GaIn<sub>2</sub>Zn<sub>3</sub>Pd<sub>3</sub>Rh<sub>3</sub> [Cmm2, orthorhombic]
functional: HSEsol
remark: doubtful: the cell and its end members may not have kept one structure
mixing energy relative to RhPdZnGa and RhPdZnIn in the P4mm structure: 17.48 meV atom⁻¹